First-principles data

formula & space group & system & theory & result \\
\hline
tetragonal Al$_{5}$HfRh$_{2}$(100) surface & I4/mmm & 4.1 Å slab & GGA-PBEsol & vacuum work function 4.38 eV \\
monoclinic AuBiMgTe$_{3}$(110) surface & P2$_{1}$/m & 7.8 Å slab & HSE12s & valence band maximum below the vacuum level 5.35 eV \\